We ran r2SCAN+rVV10 on the reaction O-H* + MoCl5 → O-MoCl4* + HCl at a full inhibitor layer of bis(dimethylamino)dimethylsilane (bound by SiMe2(NMe2)2 + H* → SiC4H12N* + C2H7N; 1.8 per nm²), less one molecule per cell, on amorphous Al₂O₃ film surface with an areal OH density of 7.2/nm² (1.11 nm² of surface per supercell) (remark: one patch of a glass that a learned potential made; the slab has a lower form) and found that its partial charge of the reacting O atom at the transition state from Bader analysis is -1.21 e, its partial charge of the reacting H atom at the transition state from Bader analysis is 0.51 e, its partial charge of the reacting Mo atom at the transition state from Bader analysis is 2.21 e and its partial charge of the reacting Cl atom at the transition state from Bader analysis is -0.57 e.